Calculated properties

Task: estimate the HSE06-D3(BJ)//r2SCAN+rVV10 result for the reaction O-H* + AlMe2(OiPr) → O-AlMe(OiPr)* + CH4 (first ligand exchange) on silanol-terminated SiO₂(101) in the α-cristobalite structure, αOH = 4.9 OH/nm² (single silanols only) (slab model with a 1.63 nm² lateral cell) (remark: r2SCAN+rVV10 missed its lab check on barriers).
Answer: forward reaction barrier from the adsorbed state 0.57 eV, ΔETS with reactants at infinite separation as reference -1.05 eV and reverse barrier height with respect to the products in their adsorbed state 2.25 eV

Task: estimate the B3LYP-D4/C-PCM with no outer waters result for the aqueous species GeF₄²⁻ (disphenoidal, singlet).
Answer: ZPVE 13.6 kJ mol⁻¹ and co-ordination number of the germanium centre 4

Q: What does PBEsol give for a single Ir adatom on TiN(111), with a full layer of NH in the places of the next N (unreacted with the surface) (remark: the same calculation in r2SCAN+rVV10 missed its lab check; rests on an intact structure that is metastable against reacting with the surface; an idealized termination)?
A: The adatom binding energy Eb, free-atom reference (positive = bound) is 4.43 eV.

Task: estimate the HSE06 ΔSCF on r2SCAN geometries result for a Zn atom (with a share of the trapped electrons; neighbours O at 1.95, 1.99 and 2.03 Å; nearest metal Ga at 2.47 Å; 1.5 Å from the defect) at an O vacancy holding one H (charge -1; as H on metal; the missing O was bonded to 2 Ga and 1 Zn; nearest metals Zn at 1.5 Å, Ga at 1.7 Å, Ga at 2.1 Å, In at 3.3 Å and In at 3.8 Å) in amorphous InGaZnO4 of low density (5.24 g/cm³) (remark: not checked against measurements; a learned potential made the glass; metals trap two of the electrons, and in HSE06 such forms are almost never as stable as charge +1; without the cell's charged background, about 0.2 eV higher per unit of positive charge).
Answer: ΔBE(Zn 2p) relative to the Zn mean in the defect-free film -0.49 eV

Q: What does PBE0-D3(BJ) on r2SCAN+rVV10 geometries give for the reaction Al-O + H2S → Al-SH + H-O of one molecule with one Al-O bond in amorphous Al2O3 (at one 1.88 Å bond picked for a low transition state and for a low product, with the attacked Al bonded to 5 O, and the leaving O to 3 Al at angles of 94° and 131° to the bond) (remark: a learned potential made the glass; the attacked bond doesn't fully break)?
A: The theoretical Γ-point electronic gap of the cell in the reaction's final state is 6.03 eV.

Q: What does r2SCAN-D4/SMD//B3LYP-D4 with no outer waters and a literature proton hydration energy give for the aqueous equilibrium [SbCl(OH)5]⁻ ⇌ [SbOCl(OH)4]²⁻ + H⁺ (remark: the same calculation in ωB97M-V/SMD missed its lab check; the method's mean absolute error on like measurements is 4.0 log units)?
A: The acid dissociation exponent at 25 °C is 20.4.

Task: estimate the HSE06 on r2SCAN+rVV10 geometries result for co-substituted Sc_Al–O_N pair at the 180° (10-10) DW in wurtzite-phase AlN (inversion boundary IDB* with zigzag structure, defect charge state +1, located at (0.333, 0.667, 0) and (0.333, 0.667, 0.5) of the paraelectric parent cell, periodic wall area 93 Å² per defect, wall moved without bending) (remark: not checked against measurements).
Answer: Eb of the pristine domain wall (same wall area) 3.071 eV

Task: estimate the r2SCAN+rVV10 result for the reaction TiBr4 → TiBr3* + Br* on bare Ru(0001) (1.01 nm² cell) (remark: not checked against measurements; other bonds change too).
Answer: E(adsorbed products) − E(separated reactants) -4.65 eV

Q: What does r2SCAN+rVV10 give for the perovskite polymorph of BaTiO₃ ((111) film at 0% biaxial strain, space group Cm, pseudocubic axes a ≤ b ≤ c) (remark: not checked against measurements; functionals give different space groups)?
A: The lattice parameter a is 3.993 Å, the b-axis length is 4.011 Å, the c-axis lattice constant is 4.011 Å, the cell volume per formula unit is 64.23 Å^3, the mean metal–anion–metal bridging angle between octahedra is 172.3 deg and the largest departure of a unit-cell angle from 90° is 0.1 deg.

Task: estimate the ωB97X-D3(BJ) result for gaseous BH2(iPr)⁺ (doublet, cation of: isopropylborane).
Answer: Hirshfeld atomic charge of B 0.21 e, Hirshfeld net atomic charge of each hydrogen atom bonded only to the central boron atom -0.01 e, net charge on the isopropyl ligand from Hirshfeld population analysis 0.80 e, Hirshfeld spin population ρ_spin(B) 0.22, Hirshfeld spin population of each monatomic H ligand on the central B 0.01 and Hirshfeld spin population on the isopropyl ligand 0.74

Q: What does transition-state theory on ωB97M-V//r2SCAN+rVV10 give for the reaction O-H* + Hf(NMe2)4 → O-Hf(NMe2)3* + HNMe2 (Hf(NMe2)4 = tetrakis(dimethylamido)hafnium) at a full inhibitor layer of butylamine (bound by BuNH2 + OH* → C4H10N* + H2O; 4.2 per nm²) on amorphous HfO₂ surface bearing 6.7 OH groups per nm² (A = 1.19 nm², P = 10 Pa) (remark: not checked against measurements; a surface atom is drawn up, over an unknown barrier; an unconfirmed saddle; one patch of a glass that a learned potential made; with estimated vibrations)?
A: The activation energy of the reaction from the adsorbed state, from the local Arrhenius slope at 250 °C is 2.40 eV, the log10 of the forward rate constant from the adsorbed state (s⁻¹) at 250 °C is -13.2, the log10 of the rate constant of the reverse reaction in s⁻¹ at 250 °C is 9.1 and the decadic logarithm of the reaction probability per incident molecule at 250 °C is -25.2.

Q: What does rev-vdW-DF2//r2SCAN+rVV10 give for the reaction Ru(EtCp)* + H2 → RuH(EtCp)* + H* (with that H on an atom that held the fragment) on amorphous Si3N4 with 4.3 NH2 and 4.3 NH per nm², carrying the product of N-H* + Ru(EtCp)(dmpd) → N-Ru(EtCp)* + Hdmpd (1.16 nm² of surface per supercell) (remark: not checked against measurements; its edge-sharing tetrahedra may be unusually reactive; one patch of a glass that a learned potential made; the precursor's own reaction is doubtful; the reference surface relaxed to a lower form; the slab has a lower form)?
A: The E(adsorbed products) − E(separated reactants) is -0.23 eV.

Task: estimate the ωB97X-D3(BJ) result for gaseous ReCl5 (name: rhenium pentachloride).
Answer: Hirshfeld atomic charge of Re 0.46 e, least positive chlorine partial atomic charge (Hirshfeld) -0.19 e, maximum Cl partial atomic charge (Hirshfeld) -0.03 e, Hirshfeld spin population ρ_spin(Re) 1.45, lowest Hirshfeld spin population among the chlorine atoms 0.05 and highest chlorine atomic spin population (Hirshfeld) 0.19

Task: estimate the HSE06 on r2SCAN geometries result for an In atom (bonded to 5 O; to 6 O without the defect; 2.69 Å from the defect) at an O vacancy (charge +2; the missing O was bonded to 1 In and 2 Ga; nearest metals Ga at 2.6 Å, In at 2.7 Å, Ga at 2.8 Å, Zn at 3.3 Å and Ga at 3.3 Å) in a-InGaZnO (In:Ga:Zn = 2:1:2) (remark: such values missed their lab check, which had only other elements; a learned potential made the glass; the sign means little, as η is near 1).
Answer: nuclear quadrupole interaction constant C_Q(¹¹⁵In) 308 MHz

Task: estimate the r2SCAN result for wurtzite GaN alloyed with Lu at 8.33% of the cation sites ((0001) layer, +3% biaxial strain, one quasi-random Ga₄₄Lu₄N₄₈ structure, lowest polarization-inversion path found with no constraint on the path, 48 formula units) (remark: not checked against measurements).
Answer: energy barrier for polarization reversal 87.6 meV per formula unit

Q: What does optB88-vdW//rev-vdW-DF2 give for Ti(cyclo[CCHCHCHCHCH])(C6H6) adsorbed on Si-terminated TiSi(210) (axes b < c < a) (remark: the same calculation in rev-vdW-DF2 missed its lab check)?
A: The ΔEf (vs. Ti(s), CH₄(g), H₂(g)) is 11.13 eV.